DFT results

* Cs3BAs2 (space group C2/c), at 300 K: r2SCAN+rVV10 frequency below which heat is carried (50%) 20 cm-1, frequency below which heat is carried (90%) 57 cm-1
* ordered ZnSnSb0.5As1.5 (space group C2, No. 5), holes: r2SCAN + SOC (remark: The undoped crystal's own electrons and holes change the coefficient by 10 μV/K or more up to 10¹⁸ per cm³ at 300 K, up to 10¹⁹ at 600 K and up to 10¹⁹ at 900 K, and the second set's often at heavier doping and lower temperature too. Those values, of which some even have their sign reversed, hang on the gap, and on giving electrons and holes the same relaxation time. r2SCAN usually makes a gap too narrow. HSE06 gives these bands a gap of 0.46 eV) Seebeck coefficient at 600 K (doping 1e+18 per cm³) -22 μV/K, Seebeck coefficient at 600 K (doping 1e+19 per cm³) 258 μV/K, Seebeck coefficient at 600 K (doping 1e+20 per cm³) 155 μV/K, Seebeck coefficient at 600 K (doping 1e+21 per cm³) 66 μV/K
* O9 Te4 (space group R-3, No. 148), Te 3d5/2 core level: HSE06 hybrid DFT binding energy from the valence band top 570.91 eV
* Cl11 Cs1 Hg5 (space group C2/m, No. 12): r2SCAN+rVV10 isochoric specific heat at 298 K 0.265 J/(g K)